First-principles data

KTlAgI3 in P21/m was studied in r2SCAN+rVV10, where its K 3p orbital occupancy per atom equals 6.0, its occupied K 3p band centre relative to the VBM equals -12.69 eV, its Tl 6s orbital occupancy per atom equals 2.0, its occupied Tl 6s band centre relative to the VBM equals -3.79 eV, its Tl 6p orbital occupancy per atom equals 0.9 and its Ag 4d orbital occupancy per atom equals 9.9.
PtZnSi in No. 62 was studied in r²SCAN, where its Pt 5d orbital occupancy per atom equals 9.1, its DOS-weighted average of E − E_F over occupied Pt 5d states equals -4.86 eV, its Zn 3d orbital occupancy per atom equals 10, its DOS-weighted average of E − E_F over occupied Zn 3d states equals -7.94 eV, its Si 3p orbital occupancy per atom equals 3.1 and its DOS-weighted average of E − E_F over occupied Si 3p states equals -4.99 eV.
Within r²SCAN, Ta2WFe in Fm-3m is found to have a Ta 5d orbital occupancy per atom of 4.0, a DOS-weighted average of E − E_F over occupied Ta 5d states of -2.55 eV, a W 5d orbital occupancy per atom of 5.2, a DOS-weighted average of E − E_F over occupied W 5d states of -2.30 eV, a Fe 3d orbital occupancy per atom of 6.8 and a DOS-weighted average of E − E_F over occupied Fe 3d states of -2.00 eV.
Within r²SCAN, YCo2P2 in No. 129 is found to have an Y 4d orbital occupancy per atom of 2.3, a Co 3d orbital occupancy per atom of 8.0, a DOS-weighted average of E − E_F over occupied Co 3d states of -2.06 eV, a P 3p orbital occupancy per atom of 3.7 and a DOS-weighted average of E − E_F over occupied P 3p states of -4.79 eV.
La6CBi2N in No. 225 was studied in r2SCAN+rVV10, where its La 5d orbital occupancy per atom equals 2.0, its DOS-weighted average of E − E_F over occupied La 5d states equals -2.09 eV, its La 4f orbital occupancy per atom equals 0.2, its DOS-weighted average of E − E_F over occupied La 4f states equals -1.76 eV, its C 2p orbital occupancy per atom equals 3.0 and its DOS-weighted average of E − E_F over occupied C 2p states equals -1.92 eV.
Ba3In4Bi2 in No. 12 was studied in r2SCAN+rVV10, where its Ba 5p orbital occupancy per atom equals 6.0, its DOS-weighted average of E − E_F over occupied Ba 5p states equals -14.13 eV, its In 5s orbital occupancy per atom equals 1.3, its DOS-weighted average of E − E_F over occupied In 5s states equals -5.55 eV, its In 5p orbital occupancy per atom equals 2.3 and its Bi 6s orbital occupancy per atom equals 1.8.
NaBiMgBr6 in No. 163 was studied in r2SCAN+rVV10, where its Bi 6s orbital occupancy per atom equals 2.0, its occupied Bi 6s band centre relative to the VBM equals -9.19 eV, its Bi 6p orbital occupancy per atom equals 2.0, its Br 4p orbital occupancy per atom equals 5.5 and its occupied Br 4p band centre relative to the VBM equals -1.47 eV.
Within r2SCAN+U, Ni3TeO6 in No. 146 is found to have an O 2p orbital occupancy per atom of 5.1 and an occupied O 2p band centre relative to the VBM of -3.24 eV.
Y3RuSn3 in No. 12 was studied in r²SCAN, where its Y 4d orbital occupancy per atom equals 2.0, its DOS-weighted average of E − E_F over occupied Y 4d states equals -1.96 eV, its Ru 4d orbital occupancy per atom equals 7.6, its DOS-weighted average of E − E_F over occupied Ru 4d states equals -1.77 eV, its Sn 5s orbital occupancy per atom equals 1.3 and its DOS-weighted average of E − E_F over occupied Sn 5s states equals -7.76 eV.
Within r2SCAN+rVV10, C14H10BrN3O3 in No. 1 is found to have a C 2p orbital occupancy per atom of 2.7, an occupied C 2p band centre relative to the VBM of -4.81 eV, a H 1s orbital occupancy per atom of 0.7, an occupied H 1s band centre relative to the VBM of -5.97 eV, an O 2p orbital occupancy per atom of 4.5 and an occupied O 2p band centre relative to the VBM of -3.43 eV.
CsUSe3 in No. 221 was studied in r2SCAN+rVV10, where its Cs 5p orbital occupancy per atom equals 6.0, its occupied Cs 5p band centre relative to the VBM equals -7.82 eV, its U 6d orbital occupancy per atom equals 2.7, its U 5f orbital occupancy per atom equals 2.9, its occupied U 5f band centre relative to the VBM equals -1.23 eV and its Se 4p orbital occupancy per atom equals 4.4.
Within r²SCAN, ScRuAl in No. 107 is found to have a Sc 3d orbital occupancy per atom of 1.8, a DOS-weighted average of E − E_F over occupied Sc 3d states of -2.25 eV, a Ru 4d orbital occupancy per atom of 7.6, a DOS-weighted average of E − E_F over occupied Ru 4d states of -2.51 eV, an Al 3p orbital occupancy per atom of 2.2 and a DOS-weighted average of E − E_F over occupied Al 3p states of -3.15 eV.
Within r²SCAN, MgVO(AsO4) in P212121 is found to have an O 2p orbital occupancy per atom of 5.1 and an occupied O 2p band centre relative to the VBM of -5.23 eV.
Within r²SCAN, Sc3P2S in P-3m1 is found to have a Sc 3d orbital occupancy per atom of 1.8, a DOS-weighted average of E − E_F over occupied Sc 3d states of -3.45 eV, a P 3p orbital occupancy per atom of 4.1, a DOS-weighted average of E − E_F over occupied P 3p states of -3.36 eV, a S 3p orbital occupancy per atom of 4.8 and a DOS-weighted average of E − E_F over occupied S 3p states of -5.13 eV.
Ag3FeBr2F6 in No. 5 was studied in r2SCAN+U, where its Ag 4d orbital occupancy per atom equals 9.6, its DOS-weighted average of E − E_F over occupied Ag 4d states equals -2.49 eV, its Fe 3d orbital occupancy per atom equals 5.5, its DOS-weighted average of E − E_F over occupied Fe 3d states equals -6.16 eV, its Br 4p orbital occupancy per atom equals 5.3 and its DOS-weighted average of E − E_F over occupied Br 4p states equals -2.51 eV.
Sr2AgAuSb2 in P-6m2 was studied in r2SCAN+rVV10, where its Ag 4d orbital occupancy per atom equals 9.9, its DOS-weighted average of E − E_F over occupied Ag 4d states equals -5.55 eV, its Au 5d orbital occupancy per atom equals 9.8, its DOS-weighted average of E − E_F over occupied Au 5d states equals -5.27 eV, its Sb 5s orbital occupancy per atom equals 1.7 and its DOS-weighted average of E − E_F over occupied Sb 5s states equals -9.99 eV.